First-principles data

NH2/NH-terminated amorphous Si3N4 (4.3 NH2/nm², 4.3 NH/nm²), bis(cyclopentadienyl)dihydridomolybdenum adsorbed on a full inhibitor layer of acetylacetone (enol) (bound by Hacac + NH2* → C5H7O2* + NH3; 3.4 per nm²), less one molecule per cell,, 1.16 nm² surface unit cell, gas-phase pressure of 10 Pa; transition-state theory on r2SCAN+rVV10 (remark: not checked against measurements; one patch of a glass that a learned potential made; the slab has a lower form; with estimated vibrations); log10 of the fractional coverage of physisorbed or chemisorbed intact molecules in equilibrium with the gas at 250 °C, not counting reactions -6.8
methylated amorphous SiO2 (a model of SiOCH), with 2.8 Si-CH3 and 1.4 OH per nm², aniline adsorbed, 1.45 nm² cell, gas at 10 Pa; transition-state theory on HSE06-D3(BJ)//r2SCAN+rVV10 (remark: not checked against measurements; one patch of a glass that a learned potential made; the slab may have a lower form); log10 of the fractional coverage of physisorbed or chemisorbed intact molecules in equilibrium with the gas at 250 °C, not counting reactions -4.1
W(110) (clean surface), ZrCl4 adsorbed on a full inhibitor layer of (dimethylamino)trimethylsilane (bound by SiMe3(NMe2) → SiC5H14N* + ½ H2; 2.0 per nm²), 1.48 nm² surface unit cell, gas-phase pressure of 10 Pa; transition-state theory on rev-vdW-DF2//r2SCAN+rVV10 (remark: not checked against measurements; the inhibitors move aside, over an unknown barrier; with estimated vibrations); log10 of the fractional coverage of physisorbed or chemisorbed intact molecules in equilibrium with the gas at 250 °C, not counting reactions -0.5
Ru(0001) (clean surface), HfCl4 adsorbed on a full inhibitor layer of N,N-dimethylaniline (bound by PhNMe2 → C8H10N* + ½ H2; 1.9 per nm²), 1.57 nm² surface unit cell, gas-phase pressure of 10 Pa; transition-state theory on rev-vdW-DF2//r2SCAN+rVV10 (remark: not checked against measurements; with estimated vibrations); log10 of the fractional coverage of physisorbed or chemisorbed intact molecules in equilibrium with the gas at 250 °C, not counting reactions -8.5
amorphous HfO2 with 6.7 OH/nm², (cyclopentadienyl)tris(dimethylamido)hafnium adsorbed on a full inhibitor layer of acetic acid (bound by AcOH + OH* → C2H3O2* + H2O; 6.7 per nm²), 1.19 nm² surface unit cell, gas-phase pressure of 10 Pa; transition-state theory on r2SCAN+rVV10 (remark: not checked against measurements; one patch of a glass that a learned potential made; with estimated vibrations); log10 of the fractional coverage of physisorbed or chemisorbed intact molecules in equilibrium with the gas at 250 °C, not counting reactions -6.9
amorphous Al2O3 with 7.2 OH/nm², Mo(CO)6 adsorbed on a full inhibitor layer of 1-octanethiol (bound by OctSH + OH* → C8H17S* + H2O; 4.5 per nm²), 1.11 nm² surface unit cell, gas-phase pressure of 10 Pa; transition-state theory on r2SCAN+rVV10 (remark: not checked against measurements; one patch of a glass that a learned potential made; the slab has a lower form; with estimated vibrations); log10 of the fractional coverage of physisorbed or chemisorbed intact molecules in equilibrium with the gas at 250 °C, not counting reactions -9.0